DFT results

Compound & System & Theory & Zero-point correction to the activation barrier (from the adsorbed state) [eV] & Zero-point correction to the transition-state energy (relative to the separated reactants) [eV] & Zero-point correction to the adsorption energy before reaction [eV] & Zero-point correction to the reaction energy (from the separated reactants to the product) [eV] \\
\hline
single-silanol-terminated (101) surface of α-cristobalite SiO$_{2}$ with a hydroxyl density of 4.9 nm⁻² & etch step (*O)2SiF2 + PF3(g) → (*O)SiF3 + *OPF2 (PF3 breaking the Si-O back bond; once the site has reacted with 1 HF), 1.63 nm² slab model & r2SCAN+rVV10 & 0.00 & 0.01 & 0.01 & 0.04 \\